Calculations on CuHg2TlTe4 (No. 8) with r2SCAN meta-GGA yield a mean distance from the Tl site to its 4 nearest neighbours of 2.916 Å.
Calculations on TlAlSSe (No. 6) with r²SCAN+D3(BJ) yield a mean distance from the Tl site to its 4 nearest neighbours of 2.677 Å.
Calculations on Tl2CdSnTe3Se (No. 8) with r2SCAN meta-GGA yield a mean distance from the Tl site to its 4 nearest neighbours of 3.103 Å.